compound	space group	case	method	result
HgBa2Ca2Cu3O8	P4/mmm, no. 123	-	SevenNet-0 (machine-learned potential)	volume per atom 15.4 A^3/atom
ZrTiSi2	Pmn21, no. 31	biaxial ε∥ = -2.4%, (001) plane	MACE-MPA-0 (machine-learned potential)	strain energy per atom 20.05 meV atom⁻¹; mean biaxial stress (tension positive) -8.461 GPa
LiFe5F12	Cmmm, no. 65	-	PBE+U	formation energy from the elements -2.67 eV per atom
GeSi2C2Sn	P3m1	+0.8% uniaxial strain along [11-20]	PBEsol	computed band gap 0.00 eV